- CuAgC4N6 (space group Amm2), +2% biaxial strain in the (001) plane, other dimensions held: r2SCAN0 theoretical min. direct gap 4.755 eV
- WCo3 (space group Pm-3n), spins ferromagnetic: AM05 net magnetic moment μ 0.65 μ_B/atom
- AgGaGeSe4 (space group I-4): DFT (LDA) E_f -0.33 eV atom⁻¹
- Zn3P2O8 (space group P-1), -1.5% [010] uniaxial strain: DFT (PBEsol) orientationally averaged effective hole mass (harmonic average) 1.725 m₀, total energy per atom referenced to zero strain 0.537 meV per atom, uniaxial stress (tension positive) -1.020 GPa
- Zr2GeSb3 (space group P-4m2): DFT (PBEsol) second-order elastic constant C33 207.6 GPa, second-order elastic constant C44 49.52 GPa, Poisson's ratio νH in the Hill approximation 0.248, polycrystalline longitudinal elastic wave velocity vl 4.839 km/s, aggregate shear-wave velocity VS 2.803 km/s, Debye temperature from elastic wave velocities 330.6 K
- C8H6O4 (space group P-1), external pressure of 4 GPa: r2SCAN+D3(BJ) longest C–neighbour distance in the first coordination sphere 1.448 Å, volumetric strain -14.73 %
- ScCoNiGe2 (space group I-4m2): SevenNet-0 (machine-learned potential) V/N 15.0 Å3/atom
- Ba2BiPO6 (space group Fm-3m): hybrid DFT (HSE06) E_f -2.20 eV atom⁻¹
- MgIr2O6 (space group P42/mnm): MACE-MPA-0 (machine-learned potential) V/N 10.9 Å3/atom
- GeSnC (space group Ima2): hybrid DFT (HSE06) V/N 18.0 Å3/atom
- K4NiO4 (space group C2/m): DFT (r2SCAN) mass per unit volume 2.939 g/cm^3, average distance from each atom to its closest neighbor 2.188 Å, unit cell dimension a 8.823 Å, length of lattice vector b 6.227 Å, cell length c 5.923 Å, lattice parameter β (conventional cell) 104.2 degrees
- Mn4CoIr3 (space group I4/mmm): DFT (PBEsol) B0 239 GPa